Compound, System, Functional, Remark, Migration barrier of the pair of substitutional Re and a vacancy on Mo sites (along [-111]) [eV], Migration barrier of the pair of substitutional Re and a vacancy on Mo sites (along [1-12]) [eV], Migration barrier of the Re interstitial or interstitialcy (along [-111]) [eV], Migration barrier of the Re interstitial or interstitialcy (along [1-12]) [eV]
diffusion of Re along the Mo(110)–β-Si3N4(0001) coincidence boundary, "15:2 surface unit cells, twist angle 19.5°, in-plane strain in Si3N4 of 3.6% and 1.5%", DFT-r2SCAN, this method missed its lab check; an idealized interface, 3.15, 3.15, 4.98, 4.58